At the r²SCAN+rVV10 level, tetragonal CsLiRu2As2 in P4mm shows a magnetic moment of 0.00 μB per atom.
At the r²SCAN+rVV10 level, tetragonal Ga2ZrTiSe2 in P4mm (remark: the magnetic order is undecided) shows a magnetic moment of 0.00 μB per atom.